DFT results

| compound | space group | system | functional | lattice strain Δd/d$_{0}$ of the (001) planes [%] |
|---|---|---|---|---|
| AuTlSe$_{2}$ | I$\bar{4}$m2 | +0.5% biaxial strain in the (001) plane | r²SCAN | -0.639 |
| ScBa2NbO6 | P4/mmm | -0.8% biaxial strain in the (001) plane | r²SCAN | 0.511 |